First-principles data

[RPBE//rev-vdW-DF2] atomic Al adsorbed on Al/Rh-terminated RhAl(110) precovered with 5.9 Cl per nm², surface cell area 1.01 nm² (remark: the same calculation in rev-vdW-DF2 missed its lab check on clean surfaces; an adsorbed state may be short-lived): formation energy (against Al(s)) = 0.25 eV, change in adsorption energy from the clean surface (positive if weaker) = 0.61 eV
[DFT (r2SCAN)] H interstitial near the SiO2/Si(001) interface (model 2), 1.1 Å from interface 1 into the Si, 2×Si bonds at Q = +1, 1×Si bonds at Q = -1, EF at Si valence-band top, chemical potential from the isolated H2 molecule (remark: one site in one model; includes a wider rearrangement of the stack; its depth differs with its charge; not checked against measurements): formation energy (charge -1) = 1.33 eV
[optB88-vdW//rev-vdW-DF2] HCOO adsorbed on Mo(321) precovered with 1.2 PhEt per nm², 1.67 nm² cell, PhEt: ethylbenzene (remark: the same calculation in rev-vdW-DF2 missed its lab check on clean surfaces): formation energy (against H2O(g), CH4(g) and H2(g)) = -0.64 eV
[hybrid DFT (HSE06)] Zr_Si near the interface of amorphous SiO2 capped with orthorhombic Hf0.5Zr0.5O2(100), 1.5 Å into the amorphous SiO2 from interface 1, at a site bonded to 4 O, Fermi level at the VBM of orthorhombic Hf0.5Zr0.5O2, against hcp Zr and Si (remark: one site in one model; a hybrid's energy for a metal is a doubtful reference; not checked against measurements): formation energy (charge 0) = -1.05 eV, formation energy (charge -1) = 4.31 eV, formation energy (charge -2) = 10.06 eV
[DFT (r2SCAN)] Al-on-Si substitution near the SiO2/polar Al0.25Ga0.75N interfaces, 3.7 Å into the amorphous SiO2 from interface 1, the metal face, (0001), of Al0.25Ga0.75N against SiO2, at a site bonded to 4 O, Fermi level at the VBM of Al0.25Ga0.75N, against fcc Al and Si (remark: one site in one model; not checked against measurements): formation energy (charge -1) = 2.41 eV
[rev-vdW-DF2] SiCl3 adsorbed on Si-terminated NiSi2(111) precovered with 15.6 Ni per nm², 1.15 nm² cell (remark: this method missed its lab check on clean surfaces): formation energy (against HCl(g), SiH4(g) and H2(g)) = -4.12 eV, change in adsorption energy from the clean surface (positive if weaker) = -0.80 eV
[optB88-vdW//rev-vdW-DF2] Al(CH3)3F adsorbed on Al-terminated Al3Ta(110) precovered with 8.6 C per nm², 1.4 nm² cell (remark: the same calculation in rev-vdW-DF2 missed its lab check on clean surfaces; the surface itself rearranges; the layer rearranges into a lower form than its reference; the layer has a lower arrangement that the search missed; may include a further rebuilding of the surface): formation energy (against Al(s), CH4(g), HF(g) and H2(g)) = -2.19 eV
[hybrid DFT (HSE06)] In on Al's site near the interface of Al2O3 on As-terminated In0.5Ga0.5As(001), 5.1 Å into the amorphous Al2O3 from interface 1, the upper As-terminated (001) face of In0.5Ga0.5As against Al2O3, at a site bonded to 5 O, Fermi level at the VBM of In0.5Ga0.5As, against tetragonal In and fcc Al (remark: one site in one model; includes a wider rearrangement of the stack; a hybrid's energy for a metal is a doubtful reference; not checked against measurements): formation energy (charge -1) = 5.43 eV
[RPBE//rev-vdW-DF2] SiH2CH3 adsorbed on Ni/Si-terminated NiSi(111) precovered with 1.9 (Cp) per nm², 1.54 nm² cell (remark: the same calculation in rev-vdW-DF2 missed its lab check on clean surfaces): formation energy (against CH4(g), SiH4(g) and H2(g)) = -0.13 eV
[r²SCAN+rVV10//rev-vdW-DF2] adsorbed CHCHCCHCHCHCC on Rh(100) (remark: the same calculation in rev-vdW-DF2 missed its lab check): formation energy (against CH4(g) and H2(g)) = 7.45 eV
[hybrid DFT (HSE06)] oxygen interstitial near the heterointerface of an amorphous SiO2 film on amorphous InGaZnO4, 1.8 Å into the amorphous SiO2 from interface 1, bonded to 2 Si at charge +2, bonded to 2 Si at charge -2, Fermi level at the VBM of amorphous InGaZnO4, against O2 molecules (remark: one site in one model; not checked against measurements): formation energy (charge 0) = 1.62 eV, formation energy (charge -1) = 3.88 eV, formation energy (charge -2) = 6.06 eV
[rev-vdW-DF2] Hf(N(CH3)2)(NH2)Cp adsorbed on Hf/N-terminated HfN(100) (remark: this method missed its lab check): formation energy (against Hf(s), CH4(g), NH3(g) and H2(g)) = 3.01 eV
[hybrid DFT (HSE06)] interstitially incorporated O close to where the SiO2 film meets the 4H-SiC(1-100) substrate, 0.0 Å into the 4H-SiC from interface 2, bonded to 2 Si at charge +1, bonded to 2 Si at charge -2, Fermi level at the VBM of 4H-SiC, against O2 molecules (remark: one site in one model; the defect moves or rebonds away from this site; not checked against measurements): formation energy (charge +1) = -0.51 eV, formation energy (charge 0) = -0.60 eV, formation energy (charge -2) = 4.76 eV
[rev-vdW-DF2] Ru(CO)2 adsorbate on the Al/Ru-terminated RuAl(110) facet (remark: this method missed its lab check): formation energy (against Ru(s), CH4(g), H2O(g) and H2(g)) = 2.63 eV
[r²SCAN+rVV10//rev-vdW-DF2] adsorbed C2 on θ-CuAl2(101) with mixed Al/Cu termination (remark: the same calculation in rev-vdW-DF2 missed its lab check; the surface itself rearranges): formation energy (against CH4(g) and H2(g)) = 4.49 eV
[rev-vdW-DF2] niobium adatom on Si-terminated NbSi2(10-12) bearing 15.6 preadsorbed Si atoms per square nanometre, surface cell area 1.53 nm² (remark: this method missed its lab check on clean surfaces; the surface itself rearranges; the layer rearranges into a lower form than its reference; an adsorbed state may be short-lived; the layer has a lower arrangement that the search missed; the layer is metastable): formation energy (against Nb(s)) = -0.99 eV, change in adsorption energy from the clean surface (positive if weaker) = -1.29 eV
[HISS] interstitial O near the interface of amorphous Al2O3 on bixbyite In2O3(001), 2.7 Å into the amorphous Al2O3 from interface 2, bonded to 1 Al + 1 In + 1 O at charge +2, bonded to 3 Al at charge -2, Fermi level at the VBM of bixbyite In2O3, against O2 molecules (remark: one site in one model; its depth differs with its charge; not checked against measurements): formation energy (charge +1) = -0.79 eV
[DFT (r2SCAN)] substitutional Sn on an Ga site near the amorphous HfO2/amorphous InGa3Zn2O8 interface, 0.4 Å into the amorphous InGa3Zn2O8 from interface 2, at a site bonded to 4 O, Fermi level at the VBM of amorphous InGa3Zn2O8, against grey Sn and α-Ga (remark: one site in one model; not checked against measurements): formation energy (charge +1) = 0.07 eV
[DD-PBE0] an interstitial O2 molecule in amorphous Ga-Zn oxide (Ga:Zn = 5:1), mean over sites beside voids, Fermi level at the conduction band minimum, against O2 gas (remark: a learned potential made the glass; not checked against measurements, and a related check on crystals missed; without dispersion): formation energy (charge 0) = 1.14 eV, formation energy (charge -1) = -0.52 eV, formation energy (charge -2) = -1.94 eV
[rev-vdW-DF2] SiBr3 adsorbed on Si-terminated Mo5Si3(110) (remark: this method missed its lab check): formation energy (against HBr(g), SiH4(g) and H2(g)) = -3.68 eV
[rev-vdW-DF2] TiF adsorbed on Al-terminated γ-TiAl(110) precovered with 17.5 Al per nm², surface cell area 1.37 nm² (remark: this method missed its lab check on clean surfaces): formation energy (against Ti(s), HF(g) and H2(g)) = -1.62 eV, change in adsorption energy from the clean surface (positive if weaker) = 0.02 eV
[hybrid DFT (HSE06)] oxygen interstitial near the heterointerface of an amorphous HfO2 film on amorphous In3GaZn2O8, 5.8 Å into the amorphous In3GaZn2O8 from interface 2, bonded to 1 O at charge +2, bonded to 1 Ga + 2 In + 1 Zn at charge -2, Fermi level at the VBM of amorphous In3GaZn2O8, against O2 molecules (remark: one site in one model; the defect moves or rebonds away from this site; not converged with the cell's size; its depth differs with its charge; not checked against measurements): formation energy (charge +1) = 0.51 eV
[RPBE//rev-vdW-DF2] SiI/TaSi2(10-12) (Si-terminated, Si precoverage 15.7 nm⁻²), surface cell area 1.53 nm² (remark: the same calculation in rev-vdW-DF2 missed its lab check on clean surfaces; the surface itself rearranges; the layer rearranges into a lower form than its reference; the layer is metastable): formation energy (against SiH4(g), HI(g) and H2(g)) = -0.79 eV, change in adsorption energy from the clean surface (positive if weaker) = 0.32 eV
[rev-vdW-DF2] adsorbed SiH3SiH2 on the Ni-terminated δ-phase Ni2Si(100) slab (lattice parameters b < a < c) with a preadsorbed Si coverage of 13.4 nm⁻², surface cell area 1.05 nm² (remark: this method missed its lab check on clean surfaces; the surface itself rearranges): formation energy (against SiH4(g) and H2(g)) = -1.07 eV
[HISS] F on O's site in amorphous InGaZnO4 of low density (4.75 g/cm³), mean over sites, Fermi level at the conduction band minimum, against ½F2 and ½O2 (remark: a learned potential made the glass; not checked against measurements; some of its traps are shallow in r2SCAN, and may ionise in a larger cell): formation energy (charge -1) = -0.16 eV
[HISS] interstitial Ge near the interface of HfO2/SiO2 on Si0.75Ge0.25(001) strained to Si, 1.4 Å into the amorphous SiO2 from interface 4, the lower (001) face of Si0.75Ge0.25 against SiO2, bonded to 3 O at charge +2, bonded to 1 H + 1 O + 2 Si at charge 0, Fermi level at the VBM of Si0.75Ge0.25, against Ge (remark: one site in one model; the defect moves or rebonds away from this site; not converged with the cell's size; not checked against measurements): formation energy (charge 0) = 0.54 eV
[r²SCAN+rVV10//rev-vdW-DF2] WO adsorbed on Si-terminated tetragonal WSi2(112) precovered with 12.1 O per nm², 1.24 nm² cell (remark: the same calculation in rev-vdW-DF2 missed its lab check on clean surfaces; the surface itself rearranges; the layer rearranges into a higher form than its reference, and a lower one may exist; may include a further rebuilding of the surface): formation energy (against W(s), H2O(g) and H2(g)) = 1.48 eV, change in adsorption energy from the clean surface (positive if weaker) = 1.85 eV
[hybrid DFT (HSE06)] hydrogen interstitial near the heterointerface of an amorphous ZrO2 film on amorphous Al2O3, site in a-Al2O3 at 0.3 Å from interface no. 2, bound to 1 O in the +1 state and to 2 Zr in the -1 state, Fermi energy at the a-ZrO2 valence band edge, vs. H2 molecules (remark: one site in one model; its depth differs with its charge; not checked against measurements): formation energy (charge +1) = -3.06 eV
[RPBE//rev-vdW-DF2] CH2OH on ruthenium(0001) with a Me-amd precoverage of 3.1 per nm², 1.59 nm² cell, Me-amd: N,N'-dimethylacetamidinate (remark: the same calculation in rev-vdW-DF2 missed its lab check on clean surfaces): formation energy (against CH4(g), H2O(g) and H2(g)) = 2.72 eV
[rev-vdW-DF2] atomic Si adsorbed on Ru/Si-terminated CsCl-type RuSi(110) precovered with 6.2 P per nm², surface cell area 0.97 nm² (remark: this method missed its lab check on clean surfaces): formation energy (against SiH4(g) and H2(g)) = 0.22 eV, change in adsorption energy from the clean surface (positive if weaker) = 0.31 eV
[DFT (r2SCAN)] interstitial F in amorphous In-Ga-Zn oxide (In:Ga:Zn = 2:3:1), at a site where it rests at charge -1 as a fluoride ion, with F bonded to In at 2.12 Å, In at 2.17 Å, Fermi level at the conduction band minimum, against ½F2 (remark: a learned potential made the glass; not checked against measurements; one site in one model; includes a lasting rearrangement of the glass): formation energy (charge -1) = -2.87 eV
[rev-vdW-DF2] CH adsorbed on Ir(211) with an O precoverage of 3.7 nm⁻², surface cell area 1.09 nm² (remark: this method missed its lab check on clean surfaces): formation energy (against CH4(g) and H2(g)) = 0.75 eV, change in adsorption energy from the clean surface (positive if weaker) = 0.30 eV